Calculated properties

| formula | symmetry | system | functional | remark | result |
|---|---|---|---|---|---|
| orthorhombic In2GaPSb2 | Imm2 | +5.4% shear strain between [100] and [001] | PET-OMat-S (machine-learned potential) | - | strain energy Es 9.197 meV per atom; shear stress component 1.777 GPa |
| tetragonal WTiO4 | P-42_1m | +1.5% biaxial strain in the (001) plane | CHGNet 0.3.0 (machine-learned potential) | doubtful: it relaxed to a cell whose proportions differ from the given one's by over 8% | strain energy Es 1.015 meV per atom; average in-plane stress (tensile positive) 1.148 GPa |
| orthorhombic Ta3N5 | Imm2 | +1.5% biaxial strain in the (001) plane | PET-OMAD-S+D3(BJ) (machine-learned potential) | - | strain energy Es 8.142 meV per atom; average in-plane stress (tensile positive) 7.588 GPa |
| monoclinic TaNbAsP | Cm | -2.25% biaxial strain in the (010) plane | SevenNet-l3i5 (machine-learned potential) | - | strain energy Es 13.89 meV per atom; average in-plane stress (tensile positive) -5.885 GPa |